Computed values

Within HISS, a Pd-for-Ti substitution (Pd_{Ti}) in rutile titania [P4₂/mnm] (μ_tot(q = -1) = 1 μB, μ_tot(q = -2) = 2 μB) (remark: depends on the cell's size; such values missed their lab check) is found to have an E_rel (q = -1, from the q = -2 geometry) of 1.32 eV, an electron–phonon coupling strength (Huang–Rhys factor) in charge state -1, from the geometry of charge state -2 of 22, an effective phonon energy at charge -1, -1/-2 configuration coordinate of 57 meV, an E_rel (q = -2, from the q = -1 geometry) of 1.36 eV, an electron–phonon coupling strength (Huang–Rhys factor) in charge state -2, from the geometry of charge state -1 of 24 and an effective phonon energy at charge -2, -1/-2 configuration coordinate of 53 meV. Within optB88-vdW//rev-vdW-DF2, CH₂CHCH₂ adsorbed on Si-terminated IrSi(011) (b < a < c) precovered with 5.1 Cl nm⁻² (1.57 nm² surface supercell) (remark: the same calculation in rev-vdW-DF2 missed its lab check on clean surfaces) is found to have an energy of formation from CH₄(g) and H₂(g) of 2.71 eV and a change in adsorption energy relative to the clean surface (positive = weaker binding) of 0.78 eV. the gas-phase oxidative-addition pathway from CoCl₂ + H₂O to CoH(OH)Cl₂ was studied in PW6B95-D3(BJ)//ωB97X-D3(BJ) (remark: the same calculation in ωB97M-V missed its lab check on activation energies), where its 298 K activation enthalpy for the doublet channel measured from the separated-reactant asymptote equals 263.1 kJ/mol. Within HSE06 on r2SCAN geometries, an O atom (bonded to 3 Ga; 3.48 Å from the defect) at interstitial H (charge -1; as a hydroxyl; nearest metals Ga at 2.4 Å, Ga at 2.5 Å, In at 2.5 Å, Ga at 3.3 Å and Ga at 3.5 Å) in amorphous In-Ga-Zn oxide (In:Ga:Zn = 1:4:1) (remark: such values missed their lab check; a learned potential made the glass; the structure isn't a minimum in HSE06; metals trap two of the electrons, and in HSE06 such forms are almost never as stable as charge +1; includes a lasting rearrangement of the glass) is found to have a ¹⁷O QCC (C_Q) of 6.60 MHz. Within harmonic transition-state theory on optB88-vdW//rev-vdW-DF2, CO* → C* + O* on Si-terminated NiSi₂(111) with 15.6 Si/nm² preadsorbed (1.15 nm² surface supercell) (remark: the same calculation in rev-vdW-DF2 missed its lab check on clean surfaces' barriers; the surface itself rearranges; an adsorbed state may be short-lived; the barrier may be too high, as the path starts above the reactants' lowest state) is found to have a common logarithm of the rate constant of the back reaction in s⁻¹ per site, at 300 °C and unit coverages of 2.0. HNMe2 adsorbed on bare GaP(110) (coverage 0.80 per nm², intact) was studied in r2SCAN+rVV10 (remark: this method missed its lab check), where its energy of adsorption, negative when adsorption is favorable equals -1.62 eV. Within LAK on r2SCAN geometries, a Zn atom (bonded to 4 O at 1.90 to 2.02 Å) in amorphous In-Ga-Zn oxide (In:Ga:Zn = 1:2:1) (defect-free, quenched sample 5) (remark: such values missed their lab check; a learned potential made the glass) is found to have an electric quadrupole interaction constant C_Q(⁶⁷Zn) of 17.4 MHz. A Ga atom (bonded to 4 O; 3.88 Å from the defect) at an O vacancy holding one H (charge +1; as H on metal; the missing O was bonded to 1 In and 2 Ga; nearest metals Ga at 1.8 Å, In at 2.3 Å, Ga at 3.0 Å, Ga at 3.6 Å and Ga at 3.7 Å) in amorphous In-Ga-O with In:Ga = 1:5 was studied in LAK on r2SCAN geometries (remark: such values missed their lab check; a learned potential made the glass; includes a lasting rearrangement of the glass; the sign means little, as η is near 1), where its quadrupole interaction constant C_Q of the ⁷¹Ga nucleus equals 17.2 MHz. Within r2SCAN+rVV10, a surface Hf atom (bonded to 6 O, and to N of the adsorbate; 1.5 Å below the adsorbate-free surface's top heavy atom) beside reacted Al(NMe2)3 (turned into C6H19AlN3 (with H from the slab, on Hf and O)) on amorphous HfO2 with 6.7 OH per nm² (coverage 0.84 per nm²) (remark: one small patch, and a learned potential made the glass; other products may be lower) is found to have a distance from Hf to its nearest bonded O neighbour of 2.02 Å, a maximum bond distance r_max(Hf–O) of 2.24 Å and a d(Hf–N_ads) of 2.52 Å. The Al-Si pair (Al_{Si}–Si_{N}) in beta-silicon nitride (N site with Si coordination number 3 and average bond distance 1.73 Å, supercell moment 0 μB for charge 0, 1 μB for charge -1, metastable atomic arrangement for charge -1) was studied in DD-r2SCAN (remark: one charge is never the lowest (negative U); the pair isn't bound at some charges; such values missed their lab check), where its vertical optical emission energy, conduction band to defect, charge 0 before capture equals 0.70 eV, its E_opt (vertical), electron photoionization to the conduction band from charge -1 equals 3.45 eV, its vertical photoluminescence energy for hole capture at charge -1 equals 3.50 eV and its vertical hole photoionization energy of the defect in charge state 0 equals 6.25 eV. the loss of one H atom from adsorbed (CH₃)₂NNH₂ to the Ru(0001) surface, leaving CH₃N(CH₂)NH₂* and H*, at a CH₃ precoverage of 5.9 per nm² (1.02 nm² surface supercell) was studied in rev-vdW-DF2 (remark: this method missed its lab check on clean surfaces' barriers; any barrier to entering the layer is left out), where its E_TS relative to the gas-phase reactant equals -0.44 eV. Within r2SCAN+rVV10, the reaction Si-O + H2S → Si-SH + H-O of one molecule with one Si-O bond in amorphous organosilicate dielectric (SiCOH) with a CH₂ bridge fraction of 0.25 (model composition Si₃₂C₁₆O₄₈H₃₂) (for one representative 1.62 Å Si–O bond, attacked Si coordinated by 4 O, leaving O by 2 Si, Si–O–Si angle 136°) (remark: barely checked against measurements; the glass is a bond-switching model; probably about 0.2 eV too low, to judge by coupled cluster on molecules; leaves out any barrier to the bond's final parting) is found to have a barrier height ΔE‡ relative to the infinitely separated molecule and glass of 2.26 eV and a barrier to reaction from the molecule's energetically most favourable state beside the bond of 1.89 eV. Within rev-vdW-DF2, the reaction AlH3(N(CH3)3)* → AlH3* + N(CH3)3* on Mo(110) precovered with 2.9 (CH3)3CN per nm² (1.75 nm² surface supercell) (remark: this method missed its lab check on clean surfaces' barriers; it may split as it lands; only an estimate, as no saddle converged) is found to have an activation energy from the adsorbed reactant of 1.23 eV. The reaction Ge-Ge + CH3OH → Ge-OCH3 + H-Ge of one molecule with one Ge-Ge bond in amorphous-phase GeSe (bond length 2.52 Å, site chosen for a low transition state and low product, attacked atom Ge (3 Se, 1 Ge), leaving atom Ge (2 Se, 2 Ge, at 96°, 102° and 140° to the bond)) was studied in r2SCAN+rVV10 (remark: this method missed its lab check on reaction energies; a learned potential made the glass), where its Δ_rE relative to the infinitely separated molecule and glass, negative if exoergic equals 0.59 eV. the aqueous SiF₃-OSi(OH)₃ + OH⁻ reaction (Si–O cleavage, SiO₂ cluster model) (6 extra explicit H2O, [etchant] = 1 M, associative pathway) was studied in PBE0-D3(BJ)/SMD//B3LYP-D4 (remark: this method missed its lab check), where its reactant-complex free energy at 25 °C, referenced to the free reactants equals -29.5 kJ/mol, its ΔG‡(TS1) vs. separated reactants (Si–O formation, 25 °C) equals -26.5 kJ/mol, its free-energy difference at 25 °C (first intermediate, an adduct, minus separated reactants) equals -41.8 kJ/mol, its ΔG(TS2, 2 H transfers) vs. separated reactants at 25 °C equals -42.0 kJ/mol, its Gibbs free energy of the second intermediate (adduct) relative to the separated reactants at 25 °C equals -85.7 kJ/mol and its Gibbs free energy of TS3 (Si-O bond formation) relative to the separated reactants at 25 °C equals -51.8 kJ/mol. an O vacancy near the interface of SiO₂ on the polar faces of Al₀.₂₅Ga₀.₇₅N (1.8 Å into the amorphous SiO2 from interface 2, the N face, (000-1), of Al0.25Ga0.75N against SiO2, at a site bonded to 1 Ga + 1 Si, Fermi level at the VBM of Al0.25Ga0.75N, against O2 molecules) was studied in HSE06 (remark: one site in one model; not checked against measurements), where its E_f (q = 0) equals 3.87 eV. Within r2SCAN+rVV10, a shorted capacitor of wurtzite Al0.86Sc0.14N (0001) between N-ended MoN(0001) electrodes (8 cation planes thick, ordered alloy with zigzag chains of the rarer cation, NiAs-type MoN strained to fit the film, abrupt single-domain model) (remark: not checked against measurements) is found to have a mean cation–anion relative polar displacement along the plane normal in the bulk of 0.56 Å. Within RPBE//rev-vdW-DF2, the fragmentation CCHCHCHCC(a) → CHCHCHC(a) + C2(a) on (210)-oriented TiSi with silicon termination (axis convention b < c < a) (remark: not checked against measurements) is found to have a ΔE_rxn (species adsorbed separately) of 0.21 eV. Within B3LYP-D4/C-PCM, the third activated complex of the reaction in which an aqueous OH⁻ ion breaks the silicon–oxygen bond of the SiO₂ model compound SiF₃-OSi(OH)₃ (1 further explicit water, etchant at 1 mol/L, associative path; at this point: Si-O breaks and H transfer) is found to have a r(Si–O_leaving) of 2.033 Å and a magnitude of the imaginary vibrational frequency of 1176 cm-1. the aqueous cleavage of the Si-N bond of Si(NH2)2(OH)-NHSiH3 (a cluster model of silicon nitride) by F⁻ (4 further explicit waters, etchant at 1 mol/L, associative path) was studied in LC-ωPBE-D3(BJ)/SMD//B3LYP-D4 (remark: this method missed its lab check; in ωB97M-V/SMD it lies below a neighboring minimum, so is no barrier from that side), where its TS3 free energy vs. free reactants (H transfer with Si-N bond rupture, 25 °C) equals 58.9 kJ/mol. An O atom (bonded to 2 In and 2 Zn; 2.76 Å from the defect) at an O vacancy with one H 3.6 Å away (charge -1; as H on metal; the missing O was bonded to 1 In and 3 Zn; the metals nearest to the vacant site are In at 2.0 Å, Zn at 2.1 Å, In at 2.4 Å, In at 2.6 Å and Zn at 3.1 Å) in amorphous In-Zn-O with In:Zn = 1:1 was studied in HSE06 on r2SCAN geometries (remark: such values missed their lab check; a learned potential made the glass; it may ionize in a larger cell; metals trap two of the electrons, and in HSE06 such forms are almost never as stable as charge +1), where its ¹⁷O QCC (C_Q) equals 3.27 MHz. Within r2SCAN + T-matrix and Boltzmann transport, a Ni-for-Ga substitution (Ni_{Ga}) in gallium(III) nitride (charge state -1, 2 unpaired electrons, free-carrier scattering neglected, directionally averaged) (remark: this method missed its lab check on dopants that give free carriers; the defect's scattering is probably a little low; leaves out scattering by the defect's spin or reorientation) is found to have a critical defect density n_c for a 10% loss of lattice thermal conductivity (LTC) at room temperature of 9.6e+18 per cm³ and a critical defect density n_c for a 50% loss of lattice thermal conductivity (LTC) at room temperature of 1.3e+20 per cm³. Within HSE06, F on O's site next to Y on Ge's site in alpha-quartz GeO2 [P3121] (in its lowest form at each charge) (remark: the supercell may bias an open shell's anisotropy; not checked against measurements) is found to have a lowest of the three principal elastic dipole components, charge +1, Fermi level pinned to the VBM (positive = lattice dilation) of -2.7 eV, a P_2 (principal elastic dipole components ordered P_1 ≤ P_2 ≤ P_3, positive = expansive), q = +1, E_F = E_VBM of 3.2 eV and a maximum principal elastic dipole, charge +1, E_F − E_VBM = 0 (positive for expansion) of 8.5 eV. An O atom (bonded to 4 In; 2.28 Å from the defect) at interstitial H (charge -1; as H on metal; nearest metals In at 1.7 Å, In at 2.0 Å, In at 3.0 Å, In at 3.3 Å and In at 3.4 Å) in amorphous In-Ga oxide (In:Ga = 3:1) was studied in r2SCAN (remark: not checked against measurements; a learned potential made the glass; usually not the lowest form at this charge; without the cell's charged background, about 0.2 eV higher per unit of positive charge; with the core hole its sign may differ), where its initial-state O 1s core-level binding energy shift relative to the O average in the defect-free film equals 0.06 eV and its defect-induced initial-state shift in the O 1s binding energy of the same atom equals -0.20 eV. copper iodide [F4̄3m] (fully relaxed (111)[11̄0] shear deformation) was studied in r2SCAN, where its ε_⊥ (normal to the slip plane) at shear strain γ = 42% equals -2.2 % and its ε_⊥ (normal to the slip plane) at shear strain γ = 43.8% equals -2.3 %. Within PBEsol, the band of the skeletal bend at N bonded to two C and two W (mixed with the skeletal bend at W bonded to N and 10 W; the 3rd highest in wavenumber of 3 such; one mode per cell) at the reacting site after the step SiMe3(NMe2) → SiMe3* + NMe2* on bare W(110) (1.1 nm² cell) (remark: not checked against measurements; the product may have lower forms) is found to have a surface-normal component of the infrared intensity per cell of 0.0 km/mol. An Au-for-As substitution (Au_{As}) in arsenic selenide [C2/m] (4i lattice site, nearest-neighbour shell of 3 Se atoms, mean separation 2.47 Å) was studied in HSE06 (remark: a lower state may be missing; this method missed its lab check), where its lowest thermodynamically stable charge state equals -2 e. Within r2SCAN, the B-C pair (B_{N}–C_{N}) in h-boron nitride [P6₃/mmc] (experimental lattice constants, q = +3) is found to have a Bader charge of one B atom 0.9 Å from the defect center of 2.04 e, a Bader charge of one B atom 1.4 Å from the defect center of 2.04 e, a Bader charge of one N atom 1.8 Å from the defect center of -2.27 e, a Bader charge of one B atom 2.2 Å from the defect center of 2.15 e, a Bader charge of one N atom 2.2 Å from the defect center of -2.25 e and a Bader charge of one B atom 2.3 Å from the defect center of 1.60 e. The Ge-N pair (Ge_{Zr}–N_{O}) in monoclinic zirconium dioxide [P2₁/c] (minimum-energy configuration at every charge state) was studied in r2SCAN (remark: not checked against measurements), where its lowest of the three principal elastic dipole components, charge +1, Fermi level pinned to the VBM (positive = lattice dilation) equals -4.4 eV, its P_2 (principal elastic dipole components ordered P_1 ≤ P_2 ≤ P_3, positive = expansive), q = +1, E_F = E_VBM equals -2.5 eV and its maximum principal elastic dipole, charge +1, E_F − E_VBM = 0 (positive for expansion) equals 2.4 eV. tetragonal (P42/nmc) ZrO2 with Ca on 6.25% of the cation sites and W on 6.25% of the cation sites (stress-free, one quasi-random Zr28Ca2W2O64 cell) was studied in r2SCAN (remark: the same calculation in r2SCAN+rVV10 missed its lab check), where its energy difference from the polar Pca2_1 phase, E − E(Pca2_1) equals -8.6 meV per formula unit. The ligand transfer F* + AlCl(CH3)2 → Cl* + AlF(CH3)2, which hands Cl to a top Zn atom (originally bonded to 5 F; already with 1 Cl in place of as many F) on (110) surface of ZnF₂ (surface unit cell of 1.65 nm²) was studied in rev-vdW-DF2//r2SCAN+rVV10 (remark: not checked against measurements; other bonds change too; the product has a lower form), where its reaction energy from the separated reactants to the separated products equals 0.36 eV and its energy to desorb the gaseous product equals 1.77 eV. a (111) superlattice of perovskite SrZrO3 and BaZrO3 (2 and 2 cation planes in turn, stress-free) was studied in HSE06 on r2SCAN+rVV10 geometries (remark: not checked against measurements), where its energy of formation from the perovskites, 0.5 SrZrO₃ + 0.5 BaZrO₃ equals 54.5 meV per formula unit.